Compound  Case  Theory  Remark  Result
gaseous TaCl(NH2)  name: amidochlorotantalum  r2SCAN-D4//ωB97X-D3(BJ)  a ground state's spin is unsure  electronic energy of the quartet relative to the doublet -0.06 eV
sinoite (disilicon dinitride oxide)  complex of a N-on-O antisite defect and H at an interstitial site, charge +1, spin 1/2, about Cs symmetry  HSE  -  summed spin population Σρ(H) 0.03 electrons; summed spin population Σρ(N) 0.98 electrons; summed spin population Σρ(O) 0.02 electrons; summed spin population Σρ(Si) -0.03 electrons